Calculated properties

## Cu2 Ga1 Pt1 Sc4 (R-3m)
MS-B86bl results
density of states within about 0.4 eV of the Fermi level: 0.622 states/eV per atom

## Ag1 Se2 Y1(100) surface (P-42_1m), t_film = 16.6 Å
HSE06 results
electron affinity: 4.29 eV

## InGa7P5As3 (Pm), C substituting for P (site 1 of 5), 1 in 10
r²SCAN results
lattice constant a: 6.774 Å
lattice constant b: 3.895 Å
lattice constant c: 13.04 Å
mean distance from the doped site to its 4 nearest neighbours: 2.062 Å
change in volume per atom: -2.933 %

## Hf1 Se1 Te1 (C2/m), neutral point defect H_i, 36 atoms per supercell, pure elements as reference
rVV10 results
formation energy: 0.91 eV

## KAgSe (P4/nmm), neutral K vacancy, 24-atom cell, from the pure elements
LDA results
formation energy: 2.28 eV

## Al2 Pd3 Zn2(0001) surface (R-3m), t_film = 20.4 Å
r²SCAN results
surface energy: 1.24 J/m2

## Fe1 Hf4(100) surface (I4/m), t_film = 7.7 Å
PET-OMat-S (machine-learned potential) results
surface energy: 1.65 J/m2

## Pt1 Rh3 (Pm-3m), point defect Au_Rh, 1 out of 24
PBEsol+DMFT results
largest lasting moment of a d shell in the paramagnet: 0.199 μB
largest instantaneous moment of a d shell: 1.320 μB

## Ga2 Pu1 (Fd-3m)
PBEsol results
density of states within about 0.4 eV of the Fermi level: 1.717 states/eV per atom
spin polarisation near the Fermi level: 74.16 %
largest spin moment on one atom: 5.246 μB

## Mn8 Nb1 Ru3 (P3m1), neutral point defect V_Ru (next to 12 Mn, 3 Nb and 1 Ru), 36 atoms per supercell, pure elements as reference
PBEsol results
formation energy: 3.72 eV

## Se10 Sn3 Ta2 (P-3m1), neutral point defect Li_i, 45-atom supercell
HSE06+D3(BJ) results
density of states within about 0.4 eV of the Fermi level: 0.298 states/eV per atom

## Mg3Cu8In (Cm), neutral Mg vacancy (next to 12 Cu, 1 In and 3 Mg), 36-atom cell
HSE06 results
density of states within about 0.4 eV of the Fermi level: 0.306 states/eV per atom

## Sc1 Zn6 Zr2(10-10) surface (P6/mmm), t_film = 12.8 Å
LDA results
computed band gap: 0.00 eV

## Co6 Nb1 W1 (P-6m2), neutral point defect V_Co (site 2 of 2), 24-atom supercell
PBEsol results
mean outward shift of the defect site's first shell of neighbours: -0.016 Å
largest shift of a host atom: 0.116 Å

## ordered Mg0.25Zn0.75O, (100) slab, t ≈ 11 Å, outermost Zn atoms replaced with Cd
r²SCAN results
electron affinity: 2.73 eV

## Au2 Hg1 S1 Se1 Si1 Te2 (Cm)
optPBE-vdW results
hole mass (harmonic mean over directions): 0.408 m_e